First-principles data

When the recoil ejection of HCl from the surface of hydroxylated monoclinic HfO2(001), with 7.6 bridging OH per nm², then modified (added HCl: 7.6 per nm²) (kick along the outward normal to the group HCl as a whole, which has no covalent bonds to the surface and whose Cl is outermost, 1.06 nm² cell at 0 K, one trajectory after a recoil of 0.3624 eV) is calculated with r2SCAN molecular dynamics, the vertical displacement of HCl at 38.8 fs is 0.51 Å, the vertical displacement of HCl at 83.8 fs is 1.01 Å and the vertical displacement of HCl at 139.3 fs is 1.5 Å.